Calculated properties

[PBEsol ΔSCF on r2SCAN+rVV10 geometries] bare CoSi2(111), ending in a Si-Co-Si trilayer, Al atom (bonded to 3 N, and to Co of the surface) of intact adsorbed Al(NMe2)3, coverage 0.91 per nm² (remark: its lab check passed, but had no case like this; its calibration, in a metal, may not carry over): BE(Al 2p3/2) relative to the Fermi edge with single-line experimental calibration = 73.14 eV
[HSE06] hafnium zirconium oxide (HfZrO4) (Pc), complex of substitutional W on the Hf site and substitutional N on the O site, polar orthorhombic phase, Hf and Zr in alternate (001) planes, charge -1, spin 1, on the O site with 2 Hf and 2 Zr at a mean 2.19 Å, about C1 symmetry, nucleus: W with 1 N at 2.05 Å and 6 O at 2.06 to 2.30 Å, part of the defect and with the most spin: Voronoi spin population of the atom = 1.498 electrons, atomic s spin population ρs (PAW sphere) = 0.069 electrons, spin-up minus spin-down p occupation in the atom's PAW sphere = 0.005 electrons, d-orbital spin population in the atom's PAW sphere = 1.424 electrons, f-electron spin density integrated over the atomic PAW sphere = 0.001 electrons
[B3LYP-D4/C-PCM] fourth transition state in the aqueous cleavage of the Si-N bond of SiF3-N(SiH3)2 (a cluster model of silicon nitride) by acid hydrolysis with H3O⁺, 2 further explicit waters, etchant at 1 mol/L, associative path; at this point: Si-N breaks: Si–N distance to the leaving group = 2.688 Å, magnitude of the imaginary vibrational frequency = 124 cm^-1
[binary-encounter-Bethe (BEB) theory on G0W0 levels//ωB97X-D3(BJ)] gaseous SeH, name: selenium monohydride (remark: not checked against measurements): electron impact energy at maximum σ_ion = 56 eV
[r2SCAN] CuAu-I ordered InGaAs2 (P-4m2), S on As's site next to a vacancy of As, In and Ga in alternate (001) planes (the real alloy is mostly random), charge 0: Bader charge of one As atom 5.1 Å from the defect center = -0.70 e, Bader charge of one As atom 5.3 Å from the defect center = -0.69 e, Bader charge of one As atom 5.4 Å from the defect center = -0.67 e, Bader charge of one As atom 5.7 Å from the defect center = -0.68 e
[PBEsol] perovskite CaTiO3 with 1 K at Ca sites and 1 Ta at Ti sites among 8 formula units, one quasi-random cell, stress-free, space group P1, pseudocubic axes a ≤ b ≤ c (remark: the same calculation in r2SCAN+rVV10 missed its lab check; the perovskite cell's tilts and polarity may come from its cation order; the cell is polar, so this may be a frozen ferroelectric's response): frequency of the soft mode polarized along a = 68 cm^-1, polar soft-mode frequency ωSM along b = 84 cm^-1, soft-mode frequency along the c axis = 192 cm^-1, Δε_soft/ε_ion along a = 0.51, fraction of the b-axis ionic permittivity due to the soft mode = 0.14, Δε_soft/ε_ion along c = 0.11
[rev-vdW-DF2] parallel bilayer of H-WTe2 on ZrS2 sliding from AbC AbA to AbC BcB stacking, sites lettered from the bottom, anions in capitals, strained to a common lattice (remark: not checked against measurements): lattice constant = 3.589 Å
[r2SCAN ΔSCF on r2SCAN+rVV10 geometries] β-Si3N4(0001) with 6.0 NH2 and 6.0 NH per nm², Si atom (in a molecule with no bond to the surface; bonded to 3 O and C) of intact adsorbed (3-aminopropyl)triethoxysilane, coverage 0.67 per nm² (remark: not checked against measurements): core-level Si 2p3/2 binding-energy shift (relative to Si bonded to 3 O and C in gaseous APTES) = -0.57 eV, initial-state part of the Si 2p3/2 shift (relative to Si bonded to 3 O and C in gaseous APTES) = 0.17 eV, final-state (screening) part of the Si 2p3/2 shift (relative to Si bonded to 3 O and C in gaseous APTES) = -0.74 eV